| compound | case | method | remark | segregation energy of In from the film's middle, negative if favorable [eV per In] |
|---|---|---|---|---|
| slab model of the orthorhombic Pca21 ZrO₂ (001) surface (free-standing, 6 cation layers) | polar axis along c, 1×2 supercell (53 Å²) with 2 OH⁻ adsorbed on the positive surface and 2 H⁺ on the negative surface, 2 In substituting for Zr and 1 oxygen vacancy, dopants in the outermost cation layer of the positive polar surface | LDA on r2SCAN+rVV10 geometries | the same calculation in r2SCAN+rVV10 missed its lab check; includes a lasting rearrangement of the host; includes a rearrangement of a face with the dopants in the middle | -0.191 |
| substrate-free alpha-Al₂O₃ film (R3̄c corundum) with (0001) orientation and 7 layers of cations | 1 In on Al sites per 78 Å² surface cell, in the second cation layer, 2×2 supercell, bare, hkl referred to 4.8 × 4.8 × 13.0 Å | r2SCAN+rVV10 | this method missed its lab check | -0.183 |
| a free-standing (101) film of 6 cation layers cut from tetragonal (P42/nmc) Hf0.5Zr0.5O2 | indexed on a 3.6 × 3.6 × 5.2 Å cell, Hf and Zr in alternate planes, bare, doped with 2 In for Hf and 1 O vacancy per 45 Å² cell, dopants in the outermost cation layer | one-shot HSE06 on r2SCAN+rVV10 orbitals and geometries | the same calculation in r2SCAN+rVV10 missed its lab check; includes the doped film's leaving its phase; the doped film is only metastable with the dopants in the middle; includes a rearrangement of a face with the dopants in the middle | -0.988 |